Simulation summary

Ti₄S₅Se₃ (P3m1, No. 156); GFN1-xTB (tight binding) (remark: doubtful: it relaxed to a cell whose proportions differ from the given one's by over 8%); lowest optical phonon at the zone centre (negative if imaginary) -38.76 cm⁻¹
Ba₂HfPbO₆ (P4/mmm, No. 123); r2SCAN; lowest optical phonon at the zone centre (negative if imaginary) 78.85 cm⁻¹
Al₄PAs₂Sb (R3m, No. 160), +1% strain applied along the [0001] axis; r2SCAN; lowest optical phonon at the zone centre (negative if imaginary) 54.29 cm⁻¹
alpha′-Ga₂S₃ (Cc, No. 9); PET-OMat-S (machine-learned potential); lowest optical phonon at the zone centre (negative if imaginary) 77.47 cm⁻¹
CdSn₂ZnO₄ (Pmm2, No. 25); MACE-MPA-0 (machine-learned potential) (remark: doubtful: it relaxed to a cell whose proportions differ from the given one's by over 8%); lowest optical phonon at the zone centre (negative if imaginary) -45.85 cm⁻¹
ZrVWC₂ (R3m, No. 160); PET-OMAD-S (machine-learned potential); lowest optical phonon at the zone centre (negative if imaginary) 103.3 cm⁻¹
TiSiO4 (Cmmm), +1.5% biaxial strain in the (010) plane; PET-MAD-S 1.6 (machine-learned potential); lowest optical phonon at the zone centre (negative if imaginary) -81.68 cm⁻¹
PtFe₃ (P4/mmm, No. 123), fixed MnFe₃ cell; PBEsol; lowest optical phonon at the zone centre (negative if imaginary) 171.7 cm⁻¹